When monoclinic ordered MoSe0.25Te1.75 in #6 (under biaxial strain of +3% in the (001) plane) is calculated with rev-vdW-DF2, the CBM effective mass is 0.74 m_e. When monoclinic HfNbNO3 in #4 is calculated with PBEsol (remark: doubtful), the CBM effective mass is 2.05 m_e. We ran LDA on HfGeO4 in P-4m2 and found that its CBM effective mass is 0.24 m_e. When chalcopyrite NaPN2 (under biaxial strain of -2.4% in the (001) plane) is calculated with PBEsol, the CBM effective mass is 0.72 m_e. When Mg3Zn2Cd3Se8 in Pm (on the lattice of Mg3Zn2Cd3S8) is calculated with PBE, the CBM effective mass is 0.10 m_e. We ran PBE on a sheet of PbSnO2 (+3.2% in-plane biaxial strain) and found that its CBM effective mass is 0.54 m_e. When cubic TiSiO4 in #216 is calculated with PBE, the CBM effective mass is 3.89 m_e. We ran LDA on rock-salt LiCl in Fm-3m (+1% biaxial strain in the (001) plane) and found that its CBM effective mass is 0.46 m_e. We ran rSCAN on Pb4Zr2Sb2O13 in Imm2 (-3.6% uniaxial strain along [100]) and found that its CBM effective mass is 0.35 m_e. We ran PBE on hexagonal ordered Ge1.5Si1.5N4 in #174 and found that its CBM effective mass is 0.36 m_e. When α-Si3N4 (uniaxially strained by -1% along [11-20]) is calculated with GFN1-xTB (tight binding), the CBM effective mass is 0.90 m_e. Measurements on Si3N4 (amorphous) find an electron mass of 0.5 m_e (film, approximate value). When rhombohedral Sc3InAlN5 in #160 (uniaxially strained by -1% along [1-100]) is calculated with PBE (remark: doubtful), the CBM effective mass is 0.47 m_e. We ran r2SCAN+rVV10 on rhombohedral AsBN2 in #160 (remark: doubtful) and found that its CBM effective mass is 0.66 m_e. When orthorhombic GaSBr in #59 is calculated with r²SCAN (remark: doubtful), the CBM effective mass is 0.67 m_e. When rhombohedral HfGe4SiN8 in #160 is calculated with PBE, the CBM effective mass is 0.19 m_e. When InGa2Al3N6 in Cm (-2.4% biaxial strain in the (010) plane) is calculated with PBE, the CBM effective mass is 0.23 m_e. When orthorhombic YNbO4 in #44 is calculated with revPBE, the CBM effective mass is 1.16 m_e. When monoclinic VCl2 in #12 ((001) biaxial strain, ε_∥ = -3%, ε_⊥ = 0) is calculated with LDA (remark: doubtful), the CBM effective mass is 1.45 m_e. When tetragonal BaSrTi2O6 in #107 ([001]–[100] shear strain: +1.5%) is calculated with PBE, the CBM effective mass is 0.78 m_e. When rhombohedral ZnTiI6 in #148 is calculated with PBEsol, the CBM effective mass is 1.08 m_e. We ran PBE+D3(BJ) on monoclinic NbS2Cl2 in #12 (remark: doubtful) and found that its CBM effective mass is 1.73 m_e. When Ge5STe4 in Cm (+2.4% biaxial strain in the (001) plane, other dimensions held) is calculated with r²SCAN, the CBM effective mass is 0.25 m_e. We ran PBEsol on Ga2PAs in Cmm2 (-1% uniaxial strain along [100]) and found that its CBM effective mass is 0.07 m_e. We ran r²SCAN on orthorhombic Ba2ZrTiO6 in #25 and found that its CBM effective mass is 1.88 m_e. When monoclinic GeSn2N4 in #11 is calculated with PBE, the CBM effective mass is 0.16 m_e. We ran WC on zinc-blende AlP and found that its CBM effective mass is 0.32 m_e. When GaAl4P5 in Imm2 (-0.5% uniaxial strain along [010]) is calculated with LAK (remark: doubtful), the CBM effective mass is 0.35 m_e. We ran PBEsol+D3(BJ) on tetragonal TlSbO2 in #99 and found that its CBM effective mass is 0.23 m_e. When orthorhombic ordered Ga0.8Al0.2P in #44 (under biaxial strain of -1.5% in the (010) plane) is calculated with PBE, the CBM effective mass is 0.38 m_e. When monoclinic MgZnSi2N4 in #7 (+2.4% strain along the [010] axis, no transverse cell relaxation) is calculated with vdW-DF2, the CBM effective mass is 0.33 m_e. We ran GLLB-SC on erniggliite (Tl2As2SnS6) (under biaxial strain of -2.4% in the (0001) plane) and found that its CBM effective mass is 0.42 m_e. We ran PBEsol on rhombohedral ordered Si0.5Sn0.5 in #160 (remark: doubtful: the gap is so narrow that the bands may be inverted) and found that its CBM effective mass is 0.12 m_e.